Simulation summary

Task: estimate the PBEsol result for P3 Pd1 (space group Im-3, cubic) (r2SCAN structure).
Answer: ballistic conductance per area (across the (001) plane) 0.315 ×10¹⁵ S/m², ballistic conductance per area (across the (110) plane) 0.317 ×10¹⁵ S/m² and ballistic conductance per area (across the (111) plane) 0.318 ×10¹⁵ S/m²